Calculated properties

M'-YTaO4 (P2/c), neutral Y-on-Ta antisite, 24-atom cell, from the pure elements
functional: SevenNet-l3i5 (machine-learned potential)
E_f: 4.20 eV

(112̄0) TiSiC₂ surface (P3m1, trigonal), film thickness 8.1 Å
functional: DFT (PBEsol)
ionization energy: 4.38 eV